crystal	space group	case	expt.	method	remark	result
hexagonal ReSTe	P6₃mc, No. 186	-	-	PBE	-	DOS near E_F (about ±0.2 eV) 0.782 states/eV per atom
Mn₂SeTe	-	2D form	-	PBEsol	not the ground state	DOS near E_F (about ±0.2 eV) 0.931 states/eV per atom; degree of spin polarisation around E_F 34.42 %; largest on-site spin moment 2.376 Bohr magnetons
tetragonal RuNiAl₂	P4/mmm, No. 123	uniaxial [100] strain of -1.5%	-	r²SCAN	-	DOS near E_F (about ±0.2 eV) 0.333 states/eV per atom; avg. Fermi velocity v_F 5.535 10⁵ m/s
orthorhombic ScNbMo₂Fe₂	Imm2, No. 44	uniaxial [010] strain of +0.5%	-	TPSS	-	DOS near E_F (about ±0.2 eV) 0.994 states/eV per atom
rock-salt indium(III) phosphide	Fm3̄m, No. 225	-	InP (F-43m): shear modulus 34 GPa; InP (zincblende, F-43m): Young's modulus 93.8 GPa (isotropic polycrystal average)	r²SCAN	-	DOS near E_F (about ±0.2 eV) 0.497 states/eV per atom; avg. Fermi velocity v_F 6.979 10⁵ m/s; G_VRH 42.12 GPa; E_Hill 108.5 GPa; second-order elastic constant C11 166.0 GPa; second-order elastic constant C12 45.35 GPa
orthorhombic RhCuAl₄	Cmmm, No. 65	at 5 gigapascals	-	r²SCAN	-	DOS near E_F (about ±0.2 eV) 0.356 states/eV per atom
trigonal ZrTiVN₃	P3m1, No. 156	uniaxial [11̄00] strain of +0.8%	-	r²SCAN	-	DOS near E_F (about ±0.2 eV) 0.505 states/eV per atom; E(ε) − E(0) 0.710 meV atom⁻¹; uniaxial stress (tension positive) 2.938 GPa
Ti3Zn5	P4/mmm	-	-	PBE	-	DOS near E_F (about ±0.2 eV) 0.802 states/eV per atom; degree of spin polarisation around E_F -6.83 %
tetragonal WMo₅	P4/mmm, No. 123	-	-	PBE	doubtful	DOS near E_F (about ±0.2 eV) 0.550 states/eV per atom
rock-salt YAs	Fm-3m	-	-	PBE+SOC	-	DOS near E_F (about ±0.2 eV) 0.111 states/eV per atom
cubic NiTa₂	Fm3̄m, No. 225	-	-	PBE+rVV10L	-	DOS near E_F (about ±0.2 eV) 1.245 states/eV per atom
tetragonal Gd₂MnFeSi₂	P4̄m2, No. 115	-	-	PBEsol	-	DOS near E_F (about ±0.2 eV) 1.030 states/eV per atom; degree of spin polarisation around E_F -42.92 %; largest on-site spin moment 6.875 Bohr magnetons